ZrC (Fm-3m), Zn on Zr's site, rich limits set by the pure elements or spontaneous vacancies, ignoring other compounds by DFT-r2SCAN (remark: not checked against measurements) => Zn impurity formation energy in the Zr-rich limit, referenced to bulk Zn 5.61 eV, Zn impurity formation energy in the C-rich limit, referenced to bulk Zn 4.47 eV
Al substituting for Mo at the coincidence interface of tetragonal MoSi2(110) with Si-terminated 3C-SiC(111), one solute atom per 0.71 nm², matched at 4:9 surface cells, rotated by 0.1°, SiC strained by -2% and -2.3% by RPBE (remark: the same calculation in r2SCAN missed its lab check; an idealized interface, with no sites tried inside the SiC) => change in ideal work of separation per segregant atom, Rice-Wang thermodynamic model, segregant on the MoSi2 fracture surface (negative if embrittling) -0.81 eV
P substituting for Ni at the (111) twin boundary in MnP-type NiSi, substituting for Ni 1.3 Å from the boundary plane, one solute atom per 1.14 nm² by DFT-r2SCAN (remark: not checked against measurements) => energy change on moving the solute from a substitutional site in bulk NiSi to the segregation site -0.73 eV
cubic ZnSe (No. 216), N_Se at the Zn core of the 30° Shockley partial dislocation, Burgers vector 1/6⟨112⟩, line along ⟨110⟩, glide plane (111), core structure: glide set, unreconstructed, one defect per 16.0 Å of line by HSE06 on r²SCAN geometries (remark: not checked against measurements) => most stable charge state at the dislocation core with the Fermi level at mid-gap -1 e, most stable charge state in the bulk with the Fermi level at mid-gap -1 e
reactant complex of the gas-phase reaction Ru(cyclo[CHCHCHCHN])(EtCp) + C6H5OH → Ru(OC6H5)(cyclo[CHCHCHCHN]) + EtCpH, singlet; second reactant: a molecular model of a phenolic hydroxyl; surface modeled: an oxidised carbon mask, or a resist; EtCpH: 1-ethylcyclopentadiene by r²SCAN-D4//ωB97X-D3(BJ) (remark: not checked against measurements) => relative enthalpy at 298 K (vs. separated reactants) -51.8 kJ mol⁻¹
amorphous InZnO_x (In/Zn = 1/5), Zn atom (bonded to 4 O; to 5 O without the defect; 2.17 Å from the defect) at an O vacancy (charge 0; the missing O was bonded to 1 In and 3 Zn; nearest metals In at 2.1 Å, Zn at 2.2 Å, Zn at 2.5 Å, Zn at 2.7 Å and Zn at 3.1 Å) by HSE06 on r²SCAN geometries (remark: such values missed their lab check; a learned potential made the glass; it may ionize in a larger cell) => nuclear quadrupole coupling constant C_Q of ⁶⁷Zn -18.7 MHz
InN(11-20) clean surface, reaction N2H4(g) → NH2* + NH2* (dissociative adsorption; NH2 goes to the N atom and NH2 to the In atom) at two bonded surface atoms (bare In and bare N), 1.40 nm² cell by RPBE//r²SCAN+rVV10 (remark: r2SCAN+rVV10 missed its lab check on barriers; a higher saddle may lie on the way) => activation energy from the adsorbed state 3.04 eV, apparent activation energy (TS relative to the separated reactants) 1.99 eV, activation energy for the back reaction 2.82 eV
cubic AuAl2 (No. 225), Nb diffusion via vacancies, on Al's site, paired with a vacancy of Al by DFT-r2SCAN => QTAIM (Bader) net atomic charge of Nb at the saddle point 1.09 e, μ(Nb) at the transition state 0.59 μ_B, relaxation volume at the saddle point 1.6 Å3, nearest niobium-gold distance at the transition state 2.61 Å, nearest niobium-aluminum distance at the transition state 2.83 Å
CuAu-I ordered In0.5Ga0.5As (No. 115), Zn-on-Ga substitution (Zn_Ga), an ordered alloy, in its lowest form at each charge by DFT-HSE06 (remark: not checked against measurements) => change in defect formation energy at -1.5% volumetric strain under hydrostatic deformation, charge state -1, Fermi level at the VBM -4 meV, change in defect formation energy at +1.5% volumetric strain under hydrostatic deformation, charge state -1, Fermi level at the VBM 3 meV, ΔE_form (-2% biaxial strain, (001) plane, q = -1, E_F at VBM) -69 meV, ΔE_form (+2% biaxial strain, (001) plane, q = -1, E_F at VBM) 14 meV, formation enthalpy change of the defect in charge state -1 with uniaxial loading along the tetragonal-cell [100] direction to -1% strain, Fermi energy at the valence-band edge -54 meV, formation enthalpy change of the defect in charge state -1 with uniaxial loading along the tetragonal-cell [100] direction to +1% strain, Fermi energy at the valence-band edge -22 meV
hafnon (HfSiO4), Al–Al defect pair (Al_Si–Al_Si), charge 0 by DFT-r2SCAN (remark: such values missed their lab check) => initial-state O 1s BE shift vs. pristine bulk (one atom, 1.5 Å from defect center) 2.77 eV, initial-state O 1s BE shift vs. pristine bulk (one atom, 1.7 Å from defect center) 2.96 eV, initial-state O 1s core-level binding-energy shift relative to the perfect crystal, averaged over 2 atoms 2.0 Å from the defect center -0.80 eV, initial-state O 1s BE shift vs. pristine bulk (one atom, 2.2 Å from defect center) -0.87 eV, initial-state O 1s BE shift vs. pristine bulk (one atom, 2.3 Å from defect center) -0.54 eV, initial-state O 1s core-level binding-energy shift relative to the perfect crystal (single atom 3.4 Å from the defect center, lower value of the 2 inequivalent sites at that distance) -0.67 eV
amorphous In-Ga-Zn oxide (In:Ga:Zn = 5:1:6), O atom (bonded to 2 In and 2 Zn; 3.52 Å from the defect) at an O vacancy with one H 2.4 Å away (charge -1; as H on metal; the missing O was bonded to 1 In and 2 Zn; the metals nearest to the vacant site are Zn at 1.5 Å, Zn at 1.6 Å, In at 2.4 Å, Zn at 2.8 Å and Zn at 2.9 Å) by LAK on r²SCAN geometries (remark: such values missed their lab check; a learned potential made the glass; it may ionize in a larger cell; metals trap two of the electrons, and in HSE06 such forms are almost never as stable as charge +1; the sign means little, as η is near 1) => ¹⁷O quadrupolar coupling constant C_Q -2.47 MHz
indium interstitial in amorphous WO3, Fermi level at mid-gap by r²SCAN+rVV10 on r²SCAN geometries (remark: not checked against measurements; a learned potential made the glass) => ground-state charge state 3 e
wurtzite AlN, Fe-on-Al substitution (Fe_Al), charge -1, spin 2, about Cs symmetry, nucleus: Al with 4 N at 1.84 to 1.91 Å, 3.13 Å from the atom with the most spin, mean of 2 alike by DD-PBE0 on HSE06 geometries => e²qQ/h of ²⁷Al -4.67 MHz, ∫(ρ↑ − ρ↓) dV over the atom's Voronoi cell 0.007 electrons
α-quartz SiO2(10-10) with 7.6 vicinal silanols per nm², band of the antisymmetric C-H stretch of CH3 bonded to Si (6 modes per cell) at the reacting site after the step O-H* + SiMe3(NMe2) → O-SiMe3* + HNMe2, 1.3 nm² cell by HSE06-D3(BJ) (remark: the product may have lower forms) => mean internuclear distance r of the bonds taking part in the stretch 1.093 Å
cubic BN, K interstitial defect (K_i), in the lowest form on its migration path by DFT-PBEsol (remark: a rival form or path lies close; not checked against measurements) => lowest principal value of the defect elastic dipole, q = +1, Fermi energy at the valence-band maximum (expansion positive) 19.1 eV, intermediate principal component of the defect elastic dipole in charge state +1, Fermi energy at the valence-band maximum, positive for a defect that expands the host 19.1 eV, largest eigenvalue of the defect force-dipole tensor at charge +1, with the Fermi level at the valence band edge (positive when the defect expands the lattice) 96.5 eV
(2×1) Si(100) with one hydrogen atom chemisorbed on each atom of the surface dimers, etch step (*Si)2(*SiH)SiH + Br(g) → (*Si)2(*SiH)Si• + HBr(g) (Br• taking H), 1.18 nm² cell by HSE06-D3(BJ)//r²SCAN+rVV10 (remark: not checked against measurements; the product is barely a minimum; without the halogen atom's spin-orbit coupling) => energy change on forming the adsorbed products from the separated reactants -0.85 eV